With DFT (r2SCAN), we obtain for In2AlAs3 in P3m1 a Hill shear modulus of 33.16 GPa, an isotropic Young's modulus in the Voigt–Reuss–Hill (VRH) scheme of 84.65 GPa, an elastic tensor component C11 of 113.2 GPa, an elastic tensor component C12 of 40.56 GPa and an elastic tensor component C13 of 34.02 GPa.
Calculations on zirconium ditelluride (ZrTe2) in Pa-3 with rVV10 yield a Hill shear modulus of 22.31 GPa, an isotropic Young's modulus in the Voigt–Reuss–Hill (VRH) scheme of 59.84 GPa, a ΔE vs. 1T structure of 265.7 meV/atom, a Poisson's ratio (Voigt–Reuss–Hill average) of 0.341, a longitudinal wave speed c_L in a polycrystal of 3.882 km/s and a polycrystalline shear wave velocity of 1.907 km/s.
With DFT-PBEsol, we obtain for sulphur (S) in P3221 a Hill shear modulus of 6.81 GPa, an isotropic Young's modulus in the Voigt–Reuss–Hill (VRH) scheme of 17.09 GPa, an elastic tensor component C11 of 6.93 GPa, an elastic tensor component C12 of 2.58 GPa and an elastic tensor component C13 of 7.04 GPa. In experiments on S (Fddd), the Young's modulus is 19.5 GPa. In experiments on S (amorphous, glassy), the shear modulus is 2.1 GPa (273 K).
Calculations on CuBiSbCl in P3m1 with PET-MAD-S 1.6+D3(BJ) (machine-learned potential) yield a Hill shear modulus of 15.37 GPa, an isotropic Young's modulus in the Voigt–Reuss–Hill (VRH) scheme of 40.12 GPa, an elastic tensor component C11 of 59.78 GPa, an elastic tensor component C12 of 23.86 GPa, an elastic tensor component C13 of 21.04 GPa and an elastic tensor component C33 of 57.37 GPa.